Compound & Symmetry & Method & Remark & Result \\
\hline
orthorhombic SnCs$_{2}$Br$_{3}$ClI$_{2}$ & Fmm2 & PBEsol & doubtful & mean clamped-ion dielectric constant 4.003; isotropically averaged refractive index n(λ → ∞) 2.001 \\
LaAlSe2 & Pmn21 & optB88-vdW & doubtful: it includes the strain energy of another functional's geometry & formation energy per atom -1.43 eV/atom \\
tetragonal Al$_{4}$Zn$_{3}$La$_{2}$Ag & P$\bar{4}$m2 & PET-MAD-S 1.6 (machine-learned potential) & without LO-TO splitting & maximum zone-center phonon frequency (no LO-TO splitting) 279 cm⁻¹ \\
orthorhombic GaAgTi & Amm2 & r2SCAN+SOC & - & density of states N(E) averaged over approximately E$_{F}$ ± 0.4 eV 0.690 states/eV per atom \\